Calculated properties

We ran ωB97M-V/SMD//B3LYP-D4 with no outer waters on the [WO₂F₄]³⁻ trianion in the aqueous phase (distorted O_h, 2S+1 = 2) and found that its net atomic charge of tungsten from intrinsic atomic orbitals is 1.93 e, its ⟨q_IAO⟩ of the F ligands is -0.72 e, its mean q_IAO per oxo ligand is -1.02 e and its W spin population is 0.85.